Simulation summary

Compound & Space group & Method & Remark & Energy relative to the composition-weighted average of KH2N and NaH2N in their P21/m forms [meV atom⁻¹] \\
\hline
ordered K0.5Na0.5H2N & Pm & PBEsol+D3(BJ) & doubtful: it includes the strain energy of another functional's geometry & 30.06 \\